Compound	Symmetry	Case	Theory	Remark	Result
Cd2Sn2C3	R3m	-	PBE+D2	-	mean density of states in a window of roughly ±0.2 eV centred on EF 0.207 states/eV per atom
Zr3Ag3Hg2	Pmm2	-	DFT-LDA	-	mean density of states in a window of roughly ±0.2 eV centred on EF 0.613 states/eV per atom
perovskite-type Mn4C	-	-2% biaxial strain in the (111) plane	TPSS	doubtful	mean density of states in a window of roughly ±0.2 eV centred on EF 0.723 states/eV per atom; electron spin polarization in an energy window around EF 38.42 %; largest local magnetic moment (spin contribution) 3.410 μB
Al2B2N3Sb	Amm2	at 8 GPa	DFT (PBE)	-	mean density of states in a window of roughly ±0.2 eV centred on EF 0.164 states/eV per atom
IrCu2NiAl4	Pmm2	-	r2SCAN meta-GGA	-	mean density of states in a window of roughly ±0.2 eV centred on EF 0.296 states/eV per atom
HfTiSSe3	P3m1	+0.75% uniaxial strain along [11-20]	vdW-DF2	doubtful	mean density of states in a window of roughly ±0.2 eV centred on EF 0.129 states/eV per atom
HfSnS2Se2	-	sheet	DFT (PBEsol)	-	mean density of states in a window of roughly ±0.2 eV centred on EF 0.174 states/eV per atom
YGa2	P6/mmm	+3% uniaxial strain along [0001]	WC	-	mean density of states in a window of roughly ±0.2 eV centred on EF 0.402 states/eV per atom; average Fermi velocity 6.491 10⁵ m/s